First-principles data

Task: estimate the LAK on r²SCAN geometries result for a Zn atom (bonded to 3 O; to 4 O without the defect; 3.63 Å from the defect) at interstitial H (charge -1; as a hydroxyl; nearest metals Zn at 2.5 Å, Zn at 2.6 Å, Ga at 2.7 Å, Zn at 2.7 Å and Ga at 2.7 Å) in a-Ga-Zn-O (cation ratio Ga:Zn = 1:2) (remark: such values missed their lab check; a learned potential made the glass; metals trap two of the electrons, and in HSE06 such forms are almost never as stable as charge +1; includes a lasting rearrangement of the glass; the sign means little, as η is near 1).
Answer: zinc-67 quadrupolar coupling C_Q 39.4 MHz

Q: What does HSE06 on r²SCAN geometries give for a Zn atom (bonded to 4 O at 1.93 to 2.06 Å) in a-In-Zn-O (cation ratio In:Zn = 1:1) (undefected host, quenched structure no. 6) (remark: such values missed their lab check; a learned potential made the glass)?
A: The zinc-67 quadrupolar coupling C_Q is 17.9 MHz.

Q: What does r²SCAN give for a Zn atom (neighbours O at 1.92, 1.97 and 2.01 Å; H at 1.63 Å; nearest metal Zn at 2.93 Å; 1.63 Å from the defect) at an O vacancy holding one H (charge -1; as H on metal; the missing O was bonded to 4 Zn; nearest metals Zn at 1.9 Å, Zn at 2.0 Å, Zn at 2.1 Å, Zn at 2.2 Å and Zn at 3.4 Å) in amorphous Ga-Zn oxide (Ga:Zn = 1:5) (remark: such values missed their lab check; a learned potential made the glass; it may ionize in a larger cell; metals trap two of the electrons, and in HSE06 such forms are almost never as stable as charge +1)?
A: The zinc-67 quadrupolar coupling C_Q is 13.4 MHz and the η_Q is 0.84.

Q: What does HSE06 on r²SCAN geometries give for a Zn atom (bonded to 4 O; 2.92 Å from the defect) at an O vacancy (charge 0; the missing O was bonded to 2 In and 2 Zn; nearest metals In at 1.5 Å, Zn at 1.9 Å, Zn at 2.4 Å, In at 2.5 Å and Zn at 2.9 Å) in a-In-Zn-O (cation ratio In:Zn = 1:2) (remark: such values missed their lab check; a learned potential made the glass; includes a lasting rearrangement of the glass)?
A: The zinc-67 quadrupolar coupling C_Q is 21.0 MHz.